Computed values

CeZrSb (P4/nmm)
functional: the free ion's multiplets
free f ion's effective moment at 300 K: 2.6 μB

Na₂Be₃S₄ (P4̄m2)
functional: DFT-r2SCAN
magnetic moment: 0.0 μB per atom

CaZnOSe (P6₃mc)
functional: DFT-r2SCAN
volume: 19 Å³ per atom

ZrSeS (P2/m), (101̄) facet
functional: r2SCAN+rVV10
ionization energy: 6.3 eV

Cs2PbB6O12 (R-3)
functional: r2SCAN+rVV10
volume: 13 Å³ per atom

Ca₄O₃(OH)₂ (P3̄m1)
functional: r2SCAN+rVV10
density: 3.02 g/cm³
energy above competing phases: 11 meV/atom
cohesive energy: 5.24 eV/atom

BaBe₃O₄ (P6₃22)
functional: DFT-r2SCAN
magnetic moment: 0.0 μB per atom

MoS2: monolayer MoS2 with 2 Mo and 1 Pd added, structure b6acae
functional: DFT-r2SCAN
energy from the start: -0.24 eV

Li2SiTeO6 (P-1)
functional: DFT-PBE
density: 4.26 g/cm³
energy above competing phases: 69 meV/atom
cohesive energy: 4.73 eV/atom

NaCaAlH₆ (F4̄3m)
functional: DFT-PBEsol
computed band gap: 1.9 eV

NV⁻ in 3C-SiC at (+2, +2, +2)% strain, 2.7% ¹³C and 2% ²⁹Si
functional: r2SCAN hyperfine tensors in a cluster-correlation expansion
Ramsey time T2*: 0.647 µs
Hahn-echo time T2: 1.45 ms

GaSb with Zn impurities at 10^18 cm⁻³, grown at 700 °C under conditions corresponding to 1 on a scale from anion-poor (0) to anion-rich (1)
functional: VASP (PBEsol)
log10 of the holes per cm³: 19.17
log10 of the compensating charge per cm³: 14.47
supersaturation: -1.12 eV

AgCuZnCl4 (Pc)
functional: DFT-PBEsol
volume: 23 Å³ per atom

LaCI (C2/m)
functional: r2SCAN+rVV10
exfoliation energy: 13.7 meV/Å²

ZrNCl (P4/nmm), (001) facet
functional: HSE06, with the vacuum from r2SCAN+rVV10
ionisation energy by HSE06: 8.25 eV
electron affinity by HSE06 at the most stable face: 5.52 eV

Ra3Ir4Sn4 (I-43m)
functional: r2SCAN+rVV10
volume: 26 Å³ per atom

Th₂N₂S (P3̄m1)
functional: r2SCAN+rVV10
formation energy: -2.3 eV per atom

ScBe3AlC3 (P21/m)
functional: DFT-r2SCAN
computed band gap: 0.2 eV

Hf2IrPt4Au (P-62m), (0001) surface
functional: DFT-r2SCAN
surface energy: 1.7 J/m²

CsPt₂Ge₂ (I4/mmm)
functional: DFT-PBE
magnetic moment: 0.0 μB per atom

LaAu (Cmcm)
functional: DFT-r2SCAN
computed band gap: 0.0 eV

Pa₂C₂BrCl (P4mm)
functional: DFT-r2SCAN
computed band gap: 1.0 eV

Pr₂ThCo₄I (P6̄m2)
functional: DFT-r2SCAN
remark: 4f moments left out
largest atomic moment: 1.70 μB
magnetisation: 0.00 T
size of the spin polarisation at Fermi level: 0.0 %
lead of parallel spins over the best other order: -9 meV per magnetic atom

CsCaPO₄ (P31c)
functional: r2SCAN+rVV10
magnetic moment: 0.0 μB per atom

RhIr₄CuIn₂B₂ (P4/mbm)
functional: DFT-r2SCAN
magnetic moment: 0.0 μB per atom

(Hg, O) pair in the Ga₃₀In₆N₃₆ host
functional: VASP (PBE+U)
barrier to hole capture: 0.00633 eV
luminescence energy: 1.98 eV
radiative electron capture coefficient: 1.63 10⁻¹³ cm³/s

LaNdAl₆ (P6̄m2)
functional: DFT-r2SCAN
formation energy: -0.5 eV per atom

NbBrCl (P1̄)
functional: HSE06+D3
formation energy: -1.1 eV per atom

ScPdAu2 (P4/mmm)
functional: DFT-PBEsol
formation energy: -0.7 eV per atom

IrInSn (Fddd)
functional: DFT-r2SCAN
volume: 20 Å³ per atom

TiC gate on 2.1 nm HfO₂ with a 0.5 nm SiO₂ interfacial layer and 3 N in the oxygen plane
functional: our DFT code (LDA)
threshold voltage: -0.140 V
log10 of the gate leakage: -2.14 A/cm²
channel charge: 15.4 10¹²/cm²
effective work function: 4.06 eV
work of separation: 7.62 J/m²

PbAl2O4 (Ama2)
functional: vdW-DF3-opt2
formation energy: -2.6 eV per atom